transition state of the gas-phase ligand exchange Ti(N(CH3)2)4 + Al(CH3)2Cl → Ti(N(CH3)2)3Cl + Al(N(CH3)2)(CH3)2, via the spin-singlet route by ωB97X-D3(BJ) => r(Al–N) for the bond being formed 1.85 Å, Al–N Mayer bond order (forming bond) 0.85